formula	space group	case	method	remark	result
CoTiTa2O8	Immm	-	r²SCAN+U	-	shear elastic modulus 97 GPa; Young modulus 254 GPa
LuMoO3	R3c, rhombohedral	temperature: 300	Boltzmann equation in PET-OMat, on a structure that the potential relaxed and DFT didn't	-	ratio of coherences' conductivity κC to total lattice thermal conductivity at 300 K (Boltzmann equation, machine-learned force field) 1.00 %; fractional four-phonon scattering rate Γ4/Γ_tot of heat-carrying phonons at 300 K from the Boltzmann transport equation (BTE) using an ML interatomic potential 4.0 %; MLIP-BTE mean free path Λ50 at 50% thermal conductivity accumulation at 300 K 158.3 nm; κph(300 K) along a from Boltzmann transport with a machine-learned force field 17.21 W/mK; b-axis lattice thermal conductivity at 300 K (machine-learned interatomic potential, phonon BTE) 17.21 W/mK; lattice thermal conductivity along the c axis at 300 K (BTE, MLIP) 18.25 W/mK
TiRuTe	F-43m, cubic	-	r²SCAN+rVV10	-	E_f -0.69 eV/atom
MoTc4Si3	Cmcm, orthorhombic	-	r2SCAN	-	shear elastic modulus 131 GPa; Young modulus 340 GPa
AlB2-type calcium diboride	-	-	r2SCAN	-	shear elastic modulus 109 GPa; Young modulus 253 GPa
As3Se2	R-3m, rhombohedral	-	vdW-DF3-opt2	-	net spin moment 0.00 μB per atom
Cs2HgCdBr6(210) slab	Fm-3m, cubic	another cut	r2SCAN	perhaps lowered by a distortion	surface energy γ 0.14 J/m²
PbSnS2	Pmc21, orthorhombic	-	HSE06+D3	-	V/N 24.0 Å³ per atom
AlSi2P	R3m, rhombohedral	temperature: 300, grain: 20	Boltzmann equation in r²SCAN+rVV10	-	average lattice thermal conductivity at 300 K from the Boltzmann transport equation with r2SCAN 89.63 W/mK; 300 K lattice thermal conductivity (LTC) in the lowest-κ direction from r2SCAN Boltzmann transport calculations 79.01 W/mK; max/min LTC anisotropy at 300 K (DFT-r2SCAN + BTE) 1.20; mean fractional phonon linewidth at T = 300 K from r²SCAN Boltzmann transport calculations 0.32 %; relative coherence contribution to the lattice thermal conductivity at 300 K (BTE, r2SCAN) 0.55 %; direction-averaged lattice thermal conductivity κL for 20 nm grains at 300 K from dispersion-corrected r2SCAN 12.59 W/mK
Fe2CoNi3Pt3	C2	(20-1) surface	r2SCAN	-	surface energy γ 1.91 J/m²
ZrNb3O6	P6322	(10-10) surface	r2SCAN	-	surface energy γ 1.49 J/m²
CaPr2YZn2	P21/m, monoclinic	-	r2SCAN	-	E_f -0.21 eV/atom